r2SCAN meta-GGA gives the lithium titanium oxide Li5Ti8O16 [P1, No. 1] a shear modulus of elasticity of 99 GPa and a Young's modulus E of 248 GPa. r2SCAN meta-GGA gives AlBO3 [C2/m, No. 12] a shear modulus of elasticity of 188 GPa and a Young's modulus E of 452 GPa. r2SCAN meta-GGA gives ZrTiOs2 [Fm-3m] a shear modulus of elasticity of 118 GPa and a Young's modulus E of 304 GPa. r2SCAN+rVV10 predicts that the platinum telluride PtTe4 [C2/m, No. 12] has a shear modulus of elasticity of 16 GPa and a Young's modulus E of 44 GPa.